Within LDA, tetragonal Mg<sub>4</sub>OF<sub>6</sub> in P4<sub>2</sub>/nmc is found to have a calculated band gap of 5.16 eV.
Within PBE+D3(BJ)+U, the (110) surface of ZnO in F-43m (8.2 Å film) is found to have a calculated band gap of 1.68 eV. Experimentally, bulk ZnO (zinc blende, F-43m) has a band gap of 3.27 eV.
Within PW91, a sheet of Al4Ga2Se5S is found to have an electron affinity (EA) of 3.81 eV.
Within PET-OMat-S (machine-learned potential), trigonal Sc<sub>3</sub>In<sub>3</sub>Ga<sub>2</sub>BAl<sub>3</sub>N<sub>12</sub> in P3 is found to have an isotropic shear modulus μ (Hill approximation) of 70.39 GPa, an E<sub>VRH</sub> of 183.1 GPa, a frequency of the highest optical mode at Γ in the computed cell of 740.0 1/cm, a mixing energy relative to Sc<sub>3</sub>Ga<sub>5</sub>BAl<sub>3</sub>N<sub>12</sub> and Sc<sub>3</sub>In<sub>5</sub>BAl<sub>3</sub>N<sub>12</sub> in the P31m structure of 9.485 meV per atom, a polycrystalline Poisson's ratio ν (Hill average) of 0.301 and a polycrystalline P-wave velocity of 7.140 km/s.